crystal & system & method & remark & result \\
\hline
reaction Mo(C6H6)2* → Mo(cyclo[CCHCHCHCHCH])(C6H6)* + H* on Mo(110) precovered with 4.6 NH per nm² & 1.75 nm² cell & harmonic transition-state theory on r2SCAN+rVV10//rev-vdW-DF2 & the same calculation in rev-vdW-DF2 missed its lab check on clean surfaces' barriers; any barrier to entering the layer is left out; may be too fast, as any rise to the separated fragments isn't counted & log10 of the reactive uptake coefficient at 300 °C, excluding site blocking by the layer 0.0 \\
fragmentation of surface-bound Al(CH$_3$)$_3$ into surface-bound Al(CH$_3$)$_2$ and CH$_3$ on NiAl(110) with Al/Ni termination and a pre-existing Ni adlayer of 22.4 atoms nm⁻² & 0.94 nm² cell & harmonic transition-state theory on RPBE//rev-vdW-DF2 & the surface itself rearranges; may be too fast, as any rise to the separated fragments isn't counted & log10 of the reaction probability per gas-surface collision at 300 °C 0.0 \\
the reaction Ru(C2H5)Cp(CO)2* → RuCp(CO)2* + C2H5* on Ru(0001) precovered with 10.1 O per nm² & 1.59 nm² cell & harmonic transition-state theory on r2SCAN+rVV10//rev-vdW-DF2 & the same calculation in rev-vdW-DF2 missed its lab check on clean surfaces' barriers; any barrier to entering the layer is left out; may be too fast, as any rise to the separated fragments isn't counted & log10 of the reactive uptake coefficient at 300 °C, excluding site blocking by the layer -1.1 \\
reaction Rh(acac)(CO)2* → Rh(acac)(CO)* + CO* on Rh(111) precovered with 23.5 B per nm² & 1.57 nm² cell, acac: acetylacetonate & harmonic transition-state theory on RPBE//rev-vdW-DF2 & the layer has a lower arrangement that the search missed; the surface itself rearranges; the search may have missed a lower arrangement of the layer; only an estimate, as no saddle converged; may be too fast, as any rise to the separated fragments isn't counted & log10 of the reaction probability per gas-surface collision at 300 °C -4.1 \\
HCl_ad → Cl_ad + H_ad on MoSi$_2$(112) (tetragonal, Si termination, preadsorbed O at 14.5 nm⁻²) & 1.24 nm² cell & harmonic transition-state theory on RPBE//rev-vdW-DF2 & the layer has a lower arrangement that the search missed; the surface itself rearranges; the layer rearranges into a higher form than its reference, and a lower one may exist; may include a further rebuilding of the surface & log10 of the reactive uptake coefficient at 300 °C, excluding site blocking by the layer -10.6 \\
reaction CoCp2* → Co(cyclo[CCHCHCHCH])(Cp)* + H* on Co/Si-terminated CoSi(100) precovered with 20.5 Co per nm² & 1.56 nm² cell & harmonic transition-state theory on rev-vdW-DF2 & this method missed its lab check on clean surfaces' barriers; may be too fast, as any rise to the separated fragments isn't counted & log10 of the reaction probability per gas-surface collision at 300 °C 0.0 \\
reaction Al(CH3)3* → Al(CH3)2* + CH3* on Al-terminated θ-CuAl2(001) precovered with 1.6 hfac per nm² & 1.83 nm² cell, hfac: hexafluoroacetylacetonate & harmonic transition-state theory on RPBE//rev-vdW-DF2 & the barrier may be far too high, as the path may not begin at the reactant's lowest pose; the surface itself rearranges; the layer rearranges into a higher form than its reference, and a lower one may exist; may be too fast, as any rise to the separated fragments isn't counted & log10 of the reactive uptake coefficient at 300 °C, excluding site blocking by the layer -12.6 \\
NH$_3$* decomposition to NH$_2$* and H* on the (111) face of iridium carrying 1.9 acetylacetonate groups per square nanometer & 1.61 nm² cell, acac: acetylacetonate & harmonic transition-state theory on r2SCAN+rVV10//rev-vdW-DF2 & the same calculation in rev-vdW-DF2 missed its lab check on clean surfaces' barriers; any barrier to entering the layer is left out & log10 of the reactive uptake coefficient at 300 °C, excluding site blocking by the layer -1.0 \\